At the r2SCAN+D4 level, beta-Se2Br2 shows a ρ of 4.05 g/cm³ and an energy above the lowest-energy combination of other phases of 5 meV atom⁻¹.
According to DFT-PBE, LiVCl3 (space group #63) has a ρ of 2.02 g/cm³ and a cohesion energy of 3.61 eV atom⁻¹.
According to DFT-r2SCAN, Ca2Pt2Cd (space group #71) has a ρ of 8.71 g/cm³, an energy above the lowest-energy combination of other phases of -25 meV atom⁻¹ and a total density of states (TDOS) at EF of 0.40 per eV per atom.
According to DFT-r2SCAN, Ti2NiAl7 (space group #139) has a ρ of 3.85 g/cm³, an energy above the lowest-energy combination of other phases of 3 meV atom⁻¹, a cohesion energy of 4.41 eV atom⁻¹ and a total density of states (TDOS) at EF of 0.32 per eV per atom.